DFT results

amorphous Ga42Ge30W20In8 oxide
functional: r²SCAN+rVV10
remark: a learned potential made the glass
mass density (ρ): 4.92 g/cm^3

glassy Ti–Hf–Al–O (17.2 at.% Ti, 11.3 at.% Hf, 5.8 at.% Al and 65.7 at.% O)
functional: r²SCAN+rVV10
remark: a learned potential made the glass
mass density (ρ): 5.91 g/cm^3

amorphous Si33Ge32Se35
functional: r²SCAN+rVV10
remark: a learned potential made the glass
mass density (ρ): 4.026 g/cm^3
modulus of elasticity: 51.496 GPa
mean coordination: 3.300
bond length averaged over all bonds: 2.397 Å
formation energy per atom: -0.062 eV atom⁻¹

glassy GeS (atomic ratio Ge:S = 49:51)
functional: r²SCAN+rVV10
remark: a learned potential made the glass
mass density (ρ): 3.67 g/cm^3